1. Ga2NP (space group P3m1), on the lattice of Ga2NAs: PBE average nearest-neighbour interatomic distance 2.135 angstrom, mean distance d_avg of the 4 nearest atoms from the P site 2.362 angstrom
2. Ga3AlP4 (space group Amm2), +2% biaxial strain in the (001) plane, other dimensions held: PBE average nearest-neighbour interatomic distance 2.414 angstrom, smallest first-neighbour distance of aluminum 2.410 angstrom, maximum distance from Al to its first-shell neighbors 2.411 angstrom
3. Sr2ZrTaO6 (space group P4/mmm), on the lattice of Ba2ZrTaO6: r2SCAN average nearest-neighbour interatomic distance 2.230 angstrom, mean distance d_avg of the 12 nearest atoms from the Sr site 2.936 angstrom
4. Sc2CdS4 (space group Fd-3m), on the lattice of Lu2CdS4: LDA average nearest-neighbour interatomic distance 2.572 angstrom, mean distance d_avg of the 6 nearest atoms from the Sc site 2.602 angstrom
5. FeCoB2 (space group P2_1/m), +1.2% shear strain between [100] and [010]: PBEsol average nearest-neighbour interatomic distance 1.946 angstrom, smallest first-neighbour distance of cobalt 2.087 angstrom, maximum distance from Co to its first-shell neighbors 2.109 angstrom
6. InGaBiCl (space group P3m1), on the lattice of InGaSbCl: rev-vdW-DF2 average nearest-neighbour interatomic distance 2.784 angstrom, mean distance d_avg of the 3 nearest atoms from the Bi site 2.951 angstrom
7. cubic sodium sulfide, +1% biaxial strain in the (001) plane, other dimensions held: PBE average nearest-neighbour interatomic distance 2.859 angstrom, smallest first-neighbour distance of sodium 2.859 angstrom, maximum distance from Na to its first-shell neighbors 2.859 angstrom
8. WMoO6 (space group Pm), +0.75% shear strain between [100] and [010]: rev-vdW-DF2 average nearest-neighbour interatomic distance 1.788 angstrom, smallest first-neighbour distance of tungsten 1.713 angstrom, maximum distance from W to its first-shell neighbors 2.037 angstrom
9. Sr2TiZrO6 (space group P4/mmm), on the lattice of Sr2HfZrO6: PBEsol average nearest-neighbour interatomic distance 2.178 angstrom, mean distance d_avg of the 6 nearest atoms from the Ti site 2.023 angstrom
10. ScIn3O6 (space group R3), +3% biaxial strain in the (0001) plane, other dimensions held: PBEsol average nearest-neighbour interatomic distance 2.155 angstrom, smallest first-neighbour distance of indium 2.178 angstrom, maximum distance from In to its first-shell neighbors 2.311 angstrom
11. Pb2MgSeTe2 (space group P-3m1), on the lattice of Pb2CdSeTe2: PBE average nearest-neighbour interatomic distance 3.082 angstrom, mean distance d_avg of the 6 nearest atoms from the Mg site 3.043 angstrom
12. PdRuOs4 (space group Cmme), on the lattice of PdRuFe4: PBE average nearest-neighbour interatomic distance 2.526 angstrom, mean distance d_avg of the 14 nearest atoms from the Os site 2.734 angstrom
13. NbVGa6 (space group C2/m), +6.75% shear strain between [100] and [010]: LDA average nearest-neighbour interatomic distance 2.558 angstrom, smallest first-neighbour distance of gallium 2.530 angstrom
14. TiTaAl2 (space group P3m1), +2.4% biaxial strain in the (0001) plane, other dimensions held: PBE average nearest-neighbour interatomic distance 2.860 angstrom, smallest first-neighbour distance of aluminum 2.834 angstrom, maximum distance from Al to its first-shell neighbors 3.011 angstrom
15. VSnO4 (space group Cmmm), +1.2% shear strain between [100] and [001]: PBEsol average nearest-neighbour interatomic distance 1.941 angstrom, smallest first-neighbour distance of tin 2.053 angstrom, maximum distance from Sn to its first-shell neighbors 2.069 angstrom
16. Ga2Al2As3Bi (space group Pm), +1% uniaxial strain along [100], other dimensions held: PBE average nearest-neighbour interatomic distance 2.531 angstrom, smallest first-neighbour distance of aluminum 2.477 angstrom, maximum distance from Al to its first-shell neighbors 2.696 angstrom